Crystal  Symmetry  System  Method  Remark  Energy relative to the P4mm structure [meV/atom]
cubic PbTiO3  Pm-3m  started as Pm-3m  LDA  doubtful: it includes the strain energy of another functional's geometry  -6.57
cubic SrTiO3  Pm-3m  -  PBEsol  -  0.02
NaBiO2  C2/m  -  r2SCAN  doubtful: it includes the strain energy of another functional's geometry  -37.37
cubic lead zirconate  -  started as Pm-3m  LDA  doubtful: it includes the strain energy of another functional's geometry  42.39